First-principles data

RhCu3 (space group I4/mmm), (213) facet by r²SCAN → workfunction 4.78 eV
Cu2MgSiTeSe3 (space group Pmn2_1) by HSE06 → calculated energy band gap 1.84 eV